Calculated properties

With HSE06, we obtain for orthorhombic Li2MgSiSe4 in Pmn21 a theoretical band gap of 3.48 eV. Calculations on triclinic Y17FeZr6O36 in P1 with HSE06 yield a theoretical band gap of 1.42 eV. With HSE06, we obtain for rhombohedral SrAl2Sb2O7 in R-3 a theoretical band gap of 4.40 eV. With HSE06, we obtain for orthorhombic SnGeO4 in Cmmm a theoretical band gap of 3.05 eV.